First-principles data

formula & symmetry & observed & theory & modulus of rigidity (G) [GPa] & E [GPa] & Poisson's ratio σ & calculated density [g/cm3] & hydrostatic bulk modulus [GPa] & universal anisotropic index \\
\hline
Sr$_4$Pt & Cmce & - & r²SCAN+rVV10 & 9.7 & 24.5 & 0.27 & 4.02 & 17.3 & 0.48 \\
SrNiRhP$_2$ & I$\bar{4}$m2 & - & r2SCAN meta-GGA & 30.7 & 81.9 & 0.33 & 5.80 & 80.9 & 0.90 \\
ZrTi$_2$Rh & P4/mmm & - & r2SCAN meta-GGA & 44.4 & 120 & 0.35 & 6.99 & 134 & 1.8 \\
Ti$_5$Nb$_2$Mo$_2$ & C2/m & - & r2SCAN meta-GGA & 45.6 & 124 & 0.36 & 6.77 & 145 & 1.2 \\
PdPt4InGe & P4/mmm & - & r2SCAN meta-GGA & 67.5 & 182 & 0.35 & 15.7 & 201 & 0.48 \\
SrBiFeTiO$_6$ & R3 & - & r²SCAN+U & 65.6 & 167 & 0.27 & 6.65 & 118 & 0.71 \\
CaMnIrGe$_2$ & I$\bar{4}$m2 & - & r2SCAN meta-GGA & 55.5 & 141 & 0.27 & 8.02 & 103 & 0.06 \\
tin(IV) selenide & Fd$\bar{3}$m & SnSe2 (trigonal, P-3m1): density = 6.01 g/cm³ & r²SCAN+rVV10 & 25.2 & 62.4 & 0.24 & 5.77 & 40.1 & 0.49 \\